First-principles data

Experiment gives undoped MgSiN2 (Pna21) a band gap of 5.6 eV (X-ray emission and absorption). We ran HSE06 on a selenium substitutional on silicon in orthorhombic magnesium silicon nitride (on 1 of 8 sublattice sites) and found that its calculated largest spacing between adjacent energy levels near the Fermi level is 3.366 eV and its calculated gap between the highest occupied and lowest unoccupied levels is 3.366 eV.

We ran HSE12s on the (1 1 0) facet of Zr-Ru-Ni compound Zr5Ru4Ni in #123 (t_film = 9.1 Å) and found that its density of states within about 0.2 eV of the Fermi energy is 0.618 states/eV per atom.

We ran r2SCAN on the (11-20) surface of Ga3AlN2P2 in R3m (3.5 Å film) and found that its E_vac − E_VBM is 5.99 eV.

We ran r2SCAN on a lead substitutional on titanium in Ti2GaC MAX phase in #194 (on 1 of 16 sublattice sites) and found that its unit cell dimension a is 3.091 angstrom, its length of lattice vector c is 13.46 angstrom, its average distance from the impurity site to the 3 nearest atoms is 2.534 angstrom and its per-atom volume change ΔV/V0 is 2.313 %.

We ran r2SCAN on a (100)-oriented film of palladium nickel phosphide PdNiP (~14 Å thick, indexed on the ordered crystal's axes, outermost Ni replaced by Pt) and found that its work function Φ is 5.30 eV.

When Pt1 Se1 Te1 in #11 is calculated with PBEsol, the unit cell dimension a is 4.989 angstrom, the b is 3.913 angstrom, the length of lattice vector c is 6.751 angstrom, the volumetric mass density is 10.12 g/cm³, the mean NN distance is 2.578 angstrom and the cell angle beta (conventional cell) is 90.67 °.

We ran PBEsol on the (10-10) surface of TiCu3 in P63/mmc (9.2 Å film) and found that its specific surface energy is 1.73 J/m^2.

When the (100) surface of Hf2BN in Cmcm (8.3 Å film) is calculated with mBEEF (remark: doubtful), the density of states within about 0.2 eV of the Fermi energy is 0.431 states/eV per atom.

When a neutral Ni-on-Mg antisite (next to 10 Mg, 1 Ni and 1 Sn) in Mg14NiSn in P-6m2 (32-atom cell) is calculated with vdW-DF2, the density of states within about 0.4 eV of the Fermi energy is 0.396 states/eV per atom.

When Cd substituting for In (site 1 of 3) in Sr5In3 in Fmmm (1 in 12) is calculated with HISS, the density of states within about 0.4 eV of the Fermi energy is 0.789 states/eV per atom.

When a sheet of NbFeS5 in P21/m (1 layer) is calculated with HSEsol (remark: doubtful: the cells may be in different spin or electronic states, so their differences needn't come from the stated change), the magnetization M is 0.23 μ_B/atom.

We ran PET-OMat-S (machine-learned potential) on the molybdenum arsenide Mo2As3 in #12 and found that its atomic volume is 17.6 Å³/atom.

When Pt8CoAuZn6 in Cmmm is calculated with PBEsol (remark: doubtful: it relaxed to a cell whose proportions differ from the given one's by over 8%), the ΔEf is -0.39 eV atom⁻¹.

When a neutral vacancy on the boron sublattice in calcium rhodium boride Ca2Rh6B in #225 (36-atom simulation cell) is calculated with HSE06, the density of states within about 0.4 eV of the Fermi energy is 0.490 states/eV per atom.

When a neutral silicon-on-tin antisite defect (next to 1 Ge, 2 Si and 1 Sn) in Ge1 Si4 Sn3 in #25 (32 atoms per supercell, pure elements as reference) is calculated with optB88-vdW (remark: doubtful: it includes the strain energy of another functional's geometry), the ΔEf is -0.28 eV.

We ran r2SCAN on a lithium substitutional on aluminum in tetragonal Pt3Al in #127 (on 1 of 8 sublattice sites) and found that its unit cell dimension a is 5.458 angstrom, its length of lattice vector c is 7.880 angstrom, its average distance from the impurity site to the 10 nearest atoms is 2.681 angstrom and its per-atom volume change ΔV/V0 is -0.509 %.

We ran HSEsol on the (110) surface of ZrTiPdIn in P4mm (8.5 Å film) and found that its work function Φ is 4.07 eV.

When the V-Pd-Au compound VPdAu in #107 is calculated with HSE06 (remark: doubtful: it includes the strain energy of another functional's geometry), the ΔEf is -0.12 eV atom⁻¹.

When Zn substituting for Co in Co3NiAs3S5 in R3 (1 in 6) is calculated with r2SCAN+rVV10, the ΔE_sub is 0.55 eV.

We ran PBEsol on the (0001) facet of gold antimonide Au3Sb2 in #164 (t_film = 8.2 Å) (remark: doubtful) and found that its work function Φ is 4.57 eV.

When the rubidium nickel indium chloride RbNiInCl6 in #149 is calculated with r2SCAN, the unit cell dimension a is 6.399 angstrom and the length of lattice vector c is 7.422 angstrom.

When a (100) film of Zr3Ga3Al (about 10 Å thick (on the ordered crystal's own axes)) is calculated with vdW-DF2, the density of states within about 0.2 eV of the Fermi energy is 0.494 states/eV per atom.

When KScRu2O6 in Imm2 is calculated with SevenNet-l3i5 (machine-learned potential), the lowest Γ-point phonon frequency excluding acoustic modes (imaginary reported as negative) is -118.4 1/cm.

We ran r2SCAN+D3(BJ)-ATM on the (010) surface of SrCuInSe3 in P21/m (4.0 Å film) and found that its specific surface energy is 0.46 J/m^2.